Calculated properties

According to HSE06, monoclinic Rb4Mg2IClBr6 (C2/m) has an excess enthalpy over a mechanical mixture of Immm Rb2MgClBr3 and Immm Rb2MgIBr3 of -0.538 meV atom⁻¹. At the r2SCAN level, germanium replacing indium (GeIn) (site 1 of 4) in rhombohedral In4Al3P6As (R3m) (1/12 substitution) shows a substitution energy E_sub of 1.56 eV. According to HSE12, the (110) face of D03 Ta3W (4.6 Å slab) has a DOS near E_F (about ±0.2 eV) of 0.904 states/eV per atom. According to PBEsol+DMFT, a (0001) film of CoNi2 (about 12 Å thick ({111} on the underlying cubic axes), with Pt for the outermost Ni) has a calculated bandgap of 0.00 eV. According to HSE06, the (001) face of monoclinic Ti3Ta2C4 (C2/m) (19.6 Å slab) has a DOS near E_F (about ±0.2 eV) of 0.315 states/eV per atom. According to HSE06, neutral calcium on the strontium site (CaSr) in tetragonal SrCa2Ga2 (P4/mbm) (30-site supercell, all Δμ = 0 relative to the elemental phases) (remark: doubtful: it includes the strain energy of another functional's geometry) has a formation energy E_f of -0.24 eV. At the r2SCAN+SOC level, selenium replacing tellurium (SeTe) in monoclinic Y4C2Te (P21/m) (1/4 substitution) shows a DOS near E_F (about ±0.4 eV) of 0.475 states/eV per atom. According to LDA, a sheet of InGaSTe (P-3m1) (3 layers) has a calculated bandgap of 0.00 eV. At the HSE06 level, the (100) face of monoclinic VTaC2 (C2/m) (12.9 Å slab) shows a DOS near E_F (about ±0.2 eV) of 0.303 states/eV per atom. At the rVV10 level, Bi substituting for Se (site 2 of 4) in TaMo4S6Se4 (Cm) (1 in 8) shows a substitution energy E_sub of 1.95 eV. According to r2SCAN, the (010) surface of Nb2Ni2GeSi (Pmc21) (14.2 Å film) has a work function φ of 4.14 eV. At the LDA level, a two-dimensional (2D) nanosheet of rhombohedral TaSe2H (R3m) (2 ML) shows a cleaving energy of 0.19 J/m^2. According to PBEsol, a film, in (101) orientation, of V8Sn (roughly 12 Å in thickness, a {310} face of the cubic parent, outermost tin substituted with silicon) has an average nearest-neighbor distance ⟨d_NN⟩ of 2.434 Å, a z_max − z_min of the atomic positions of 9.959 Å and a separation between a replacement atom and the closest atom in the rest of the thin film of 2.544 Å. According to r2SCAN+D3(BJ)-ATM+SOC, niobium replacing zirconium (NbZr) (site 1 of 2) in trigonal HfZrSe2Te2 (P3m1) (1/6 substitution) (remark: doubtful: it includes the strain energy of another functional's geometry) has a substitution energy E_sub of 2.19 eV. At the PBEsol level, rhombohedral BaSrPdGa (R3m) shows a lowest Γ-point phonon frequency excluding acoustic modes (imaginary reported as negative) of 58.81 cm-1. At the r2SCAN level, tin replacing magnesium (SnMg) (site 2 of 3) in hexagonal Mg7In (P-6m2) (1.59% Sn-doped) shows a DOS near E_F (about ±0.4 eV) of 0.392 states/eV per atom.